Within PET-OMAD-S (machine-learned potential), half-Heusler BiHfRh is found to have an average volume per atom of 21 Å³ per atom.